Simulation summary

r²SCAN predicts that the Al$_{2}$Cu$_{5}$Pd (100) surface (space group P-4m2) has an E$_{surf}$ of 1.71 J m-2. r2SCAN+U predicts that CdNiO$_{7}$P$_{2}$ (space group C2) has a volume per atom of 11.3 Å^3/atom. r2SCAN+rVV10 gives SbTe$_{3}$ (space group P4/mmm) a volume per atom of 31.3 Å^3/atom. r2SCAN+rVV10 gives GeTe$_{4}$Y (space group Cmc2$_{1}$) a formation energy from the elements of -0.67 eV atom⁻¹. phonons at Γ and the response to a field (r2SCAN+rVV10) gives K$_{2}$PtSe$_{2}$ (space group Immm) a relative permittivity ε$_{r}$ (static, AMSET input) of 8.6 and an effective polar phonon energy of 19 meV. r2SCAN+U predicts that the AlFeO$_{6}$Te (10-10) surface (space group P-31c) has an E$_{surf}$ of 1.28 J m-2. PBE0 predicts that BaHf15O31 (space group P1) has an electronic part of the relative permittivity (ε$_{el}$) of 4.20, a frequency of the softest optical mode at the Brillouin-zone center of 61 cm-1 and a highest Γ-point phonon frequency including LO–TO splitting of 808 cm-1. Boltzmann equation in r2SCAN, with Sn's mass set to 28.1 predicts that Al$_{2}$O$_{5}$Sn (space group P-1) (temperature: 300, grain: 20, mass of: Sn, mass: 28.1) has a direction-averaged κ$_{L}$ (20 nm grains, 300 K, r²SCAN phonon BTE, one element's mass changed) of 4.60 W m-1 K-1. r2SCAN+D4 gives RhSSb (space group P2$_{1}$3) a calculated density of 7.72 g cm⁻³ and an energy relative to the most stable decomposition products of -136 meV/atom. When it is measured, the density is 7.79 g/cm³ (pyrite type, 298 K, ordered, X-ray density). r²SCAN gives chalcopyrite MgSiP2 (space group I-42d) a calculated density of 2.28 g cm⁻³, an energy relative to the most stable decomposition products of -77 meV/atom and a cohesion energy of 3.81 eV atom⁻¹. When MgSiP2 (I-42d) is measured, the density is 2.296 g/cm³ (chalcopyrite, X-ray). r²SCAN gives SmAsO4 (space group I41/a) a largest principal value of the r2SCAN BTE lattice thermal conductivity tensor at room temperature of 9.90 W m-1 K-1. r2SCAN+U predicts that the (0001) surface of Mn3TeO6 (space group R-3) has an ionization potential (IP) of 4.44 eV. r²SCAN predicts that Cr$_{6}$Ta$_{7}$ (space group R-3m) has a total magnetic moment per atom of 0.02 μB/atom. r²SCAN gives Nb$_{3}$O$_{6}$Ti (space group R-3) a calculated density of 5.37 g cm⁻³, an energy relative to the most stable decomposition products of -53 meV/atom and a cohesion energy of 6.87 eV atom⁻¹. AMSET without the carriers' screening of phonons (r2SCAN's bands fitted to HSE06's, with spin-orbit coupling) predicts that HfO$_{4}$Sn (space group Cmmm) has a fraction of electron scattering due to polar phonons in the pure crystal at 600 K of 99 %, an n-type power factor anisotropy at 600 K (AMSET, best-axis peak over worst-axis value at the same doping) of 1.6, an AMSET power factor at 600 K and optimal electron doping along the most favourable axis of 2.1 μW/(cm K²), an AMSET n-type conductivity at 600 K for n = 10¹⁹ cm⁻³ of 31 S/cm and a μ$_{n}$ from AMSET at 600 K and 10¹⁹ electrons/cm³ of 19 cm² V⁻¹ s⁻¹. r2SCAN+U with the gap of HSE06, with independent particles predicts that brunogeierite (Fe$_{2}$GeO$_{4}$) has a k (film, λ = 193 nm) of 0.62 and a film refractive index at 193 nm of 2.12. r²SCAN gives AsCa$_{5}$Ni$_{2}$ (space group I4/mcm) a formation energy from the elements of -0.43 eV atom⁻¹. r2SCAN+U gives Cu2FeO2(BO3) ludwigite a Λ$_{50}$ (r2SCAN+U phonon BTE, 300 K) of 21.9 nm, a relative weight of four-phonon processes in the scattering of heat-conducting phonons at room temperature (r2SCAN+U Boltzmann transport) of 10.7 % and a r2SCAN+U lattice thermal conductivity at room temperature for a grain size of 50 nm, normalized to the bulk value of 68.2 %. r2SCAN+U predicts that NaO$_{7}$V$_{3}$ (space group Pmmn) has a formation energy from the elements of -2.40 eV atom⁻¹. r²SCAN predicts that ZrFeCo (space group Imma) has a volume per atom of 14.4 Å^3/atom. r²SCAN predicts that L10 NiPt has an energy width of the hyperbolic regime of 0.00 eV, a C* of 3, a CIELAB L* of 86, an a* (+ red, − green) of 1, a b* of 3 and a minimum plasma energy over polarizations of 6.91 eV. r²SCAN gives Mn$_{3}$NPt antiperovskite a flat-surface absorptance averaged over the solar spectrum of 47 %, a light transmittance τ$_{v}$ of a layer of thickness 200 nm under daylight illumination of 0.00 %, a −Re(ε)/Im(ε) at a wavelength of 555 nm of 0.00 and a reflectance at 555 nm of 53 %. r²SCAN predicts that BaO$_{12}$P$_{2}$W$_{2}$ (space group P2$_{1}$/c) has a calculated density of 5.46 g cm⁻³, an energy relative to the most stable decomposition products of -5 meV/atom and a cohesion energy of 6.01 eV atom⁻¹. r2SCAN+rVV10 predicts that the HgMg$_{2}$Se$_{5}$Zn$_{2}$ (001) surface (space group I-4m2) has an E$_{surf}$ of 0.34 J m-2. ensemble Monte Carlo (on r2SCAN's valleys corrected by HSE06) predicts that HgMgP$_{4}$Si$_{2}$ (space group I-4) (remark: with couplings borrowed from higher states) has a drop in electron drift velocity from its peak to its value at twice the peak field of 12 %, a peak drift velocity v$_{p}$ of electrons of 1.089 10⁷ cm/s, an E-field to attain 90% of max. electron velocity of 38 kV/cm, a μ$_{e}$ along the field (Monte Carlo) of 480 cm² V⁻¹ s⁻¹, an average carrier energy for electrons under a 100 kV/cm applied field of 0.232 eV and an electron v$_{avg}$ from x = 0 to 50 nm under an applied field of 100 kV/cm of 1.31 10⁷ cm/s. r2SCAN, with independent particles gives spinel LiTi2O4 (space group Fd-3m) a k (film, λ = 248 nm) of 0.68 and a film refractive index at 248 nm of 2.27. r2SCAN+rVV10 predicts that I$_{2}$PdTe (space group P-1) has a calculated band-gap energy of 0.23 eV. linear response in r2SCAN predicts that NaAu4In2 (space group I4/mmm) has an electron-phonon coupling constant λ of 0.82. HSE predicts that Al4GeO8 (space group C2/m) has a calculated smallest direct gap of 5.99 eV and a calculated E$_{g}$^SOC of 5.93 eV. r2SCAN+rVV10 gives In$_{3}$S$_{6}$Sc (space group I4$_{1}$/amd) a calculated band-gap energy of 1.27 eV. r²SCAN gives MnS$_{6}$Ti$_{2}$ (space group P-31m) a largest site-resolved magnetic moment of 2.95 Bohr magnetons, a spontaneous magnetization of 0.00 T and a min(E$_{non}$-FM) − E$_{FM}$ of -1 meV per magnetic atom. r²SCAN gives the N$_{3}$Sc$_{2}$Y (10-12) surface (space group P-3m1) an ionization potential (IP) of 3.46 eV.